First-principles data

At the rev-vdW-DF2//r2SCAN+rVV10 level, the reaction O-H* + Hf(NO3)4 → O-Hf(NO3)3* + HNO3 on TiN(111), with a full layer of O in the places of the next N, and H on one O in three (0.93 nm² cell) (remark: r2SCAN+rVV10 missed its lab check on barriers; a lower path may exist; includes a rearrangement of the surface) shows an activation barrier (from the adsorbed state) of 1.18 eV.

At the rev-vdW-DF2//r2SCAN+rVV10 level, the reaction Si-H* + SiH2I2 → Si-SiH2I* + HI (ligand exchange on a hydrogen-ended surface) on dimerized Si(100)-(2×1), θ(H) = 1 ML, one H on every dimer atom (1.18 nm² slab cell) (remark: not checked against measurements) shows an activation barrier (from the adsorbed state) of 1.46 eV, a transition-state energy (relative to the separated reactants) of 1.08 eV, a reverse barrier (from the adsorbed products) of 0.94 eV and an overall barrier (largest rise from any state to a later one, desorption included) of 1.46 eV.

According to RPBE//r2SCAN+rVV10, the reaction O-AlMe(OiPr)* + H → O-Al(OiPr)* + CH4 (ligand's removal by a hydrogen atom; following O-H* + AlMe2(OiPr) → O-AlMe(OiPr)* + CH4; the grafted Al is bonded to one O and one OH of the surface) on α-cristobalite SiO2(101) with 4.9 single silanols per nm² (1.63 nm² cell) (remark: not checked against measurements) has an activation barrier (from the adsorbed state) of 0.73 eV, a transition-state energy (relative to the separated reactants) of 0.83 eV, a reverse barrier (from the adsorbed products) of 1.87 eV and an overall barrier (largest rise from any state to a later one, desorption included) of 0.83 eV.

According to r2SCAN+rVV10, the reaction SiCl2(g) → SiCl2* (addition to dangling bonds; the Si atom bridges the two sites) at the two atoms of one dimer (bare Ge and bare Ge) on otherwise Cl-terminated Si(001)-(2×1) (2.36 nm² slab cell) (remark: this method missed its lab check on barriers; no saddle was found; the barrier from the intact adsorbed state is unknown) has an activation barrier (from the start of the path) of 0.00 eV.

According to HSE06-D3(BJ)//r2SCAN+rVV10, the ligand transfer F* + AlCl(CH3)2 → Cl* + AlF(CH3)2, which hands Cl to a top Al atom (originally bonded to 6 F) on six-coordinate site of α-AlF$_3$(01-12) (lateral cell area of 1.92 nm²) (remark: r2SCAN+rVV10 missed its lab check on barriers; a higher saddle may lie on the way; a lower path may exist) has an activation barrier (from the adsorbed state) of 1.32 eV, a transition-state energy (relative to the separated reactants) of -0.83 eV, a reverse barrier (from the adsorbed products) of 1.78 eV and an overall barrier (largest rise from any state to a later one, desorption included) of 2.71 eV.

At the r2SCAN+rVV10 level, the reaction O-H* + HBpin → O-B(pin)* + H2 (HBpin = pinacolborane) on amorphous Al2O3 with 7.2 OH per nm² (1.11 nm² cell) (remark: this method missed its lab check on barriers; a higher saddle may lie on the way; includes a surface proton's move; one patch of a glass that a learned potential made; other bonds change too; the slab has a lower form) shows an activation barrier (from the adsorbed state) of 0.83 eV.

At the rev-vdW-DF2//r2SCAN+rVV10 level, the reaction N-H* + SiH2(NEt2)2 → N-SiH2(NEt2)* + HNEt2 (SiH2(NEt2)2 = bis(diethylamino)silane) on amorphous Si3N4 with 4.3 NH2 and 4.3 NH per nm² (2.33 nm² cell) (remark: r2SCAN+rVV10 missed its lab check on barriers; its edge-sharing tetrahedra may be unusually reactive; one patch of a glass that a learned potential made; the slab has a lower form) shows an activation barrier (from the adsorbed state) of 1.30 eV and a transition-state energy (relative to the separated reactants) of 0.50 eV.

According to optB88-vdW//r2SCAN+rVV10, the reaction Ru(dmbd)(CO)3 → RuC9H10O3* (in which its C bonds to the surface's O; Ru(dmbd)(CO)3 = tricarbonyl(2,3-dimethylbutadiene)ruthenium) on hydroxylated (-111) surface of monoclinic ZrO$_2$, with 4.5 bridging OH groups per nm² (lateral cell area: 1.33 nm²) (remark: r2SCAN+rVV10 missed its lab check on barriers) has an activation barrier (from the adsorbed state) of 0.97 eV and a transition-state energy (relative to the separated reactants) of -0.03 eV.

At the r2SCAN+rVV10 level, the reaction Al-N + NH3 → Al-NH2 + H-N of one molecule with one Al-N bond in amorphous AlN (at one 1.86 Å bond picked for a low product, with the attacked Al bonded to 4 N, and the leaving N to 4 Al at angles of 94°, 101° and 139° to the bond) (remark: barely checked against measurements; a learned potential made the glass; other bonds change too; probably about 0.2 eV too low, to judge by coupled cluster on molecules; the search is unsure in glasses with a metal; next to no barrier is left with zero-point energy; the attacked bond doesn't fully break) shows an activation barrier (from the molecule's lowest state beside the bond) of 0.10 eV.

At the RPBE//r2SCAN+rVV10 level, the reaction O-H* + O-TiCl3* → (O)2TiCl2* + HCl (later ligand exchange; following O-H* + TiCl4 → O-TiCl3* + HCl; the grafted Ti is bonded to one O and one OH of the surface) on hydroxylated anatase TiO2(001), with 4.7 terminal OH per nm² (1.28 nm² cell) (remark: r2SCAN+rVV10 missed its lab check on barriers) shows an activation barrier of -0.07 eV, a reverse barrier (from the adsorbed products) of 0.43 eV and an overall barrier (largest rise from any state to a later one, desorption included) of 0.00 eV.

At the RPBE//r2SCAN+rVV10 level, the reaction Si2H6(g) → Si2H5* + H* (dissociative adsorption) at the two atoms of one dimer (bare Ge and bare Ge) on clean strained-Ge (001) surface (2×1, −3.0% in-plane strain) (2.41 nm² slab cell) (remark: r2SCAN+rVV10 missed its lab check on barriers) shows an activation barrier (from the adsorbed state) of 0.37 eV, a transition-state energy (relative to the separated reactants) of 0.84 eV, a reverse barrier of 1.49 eV and an overall barrier (largest rise from any state to a later one) of 0.84 eV.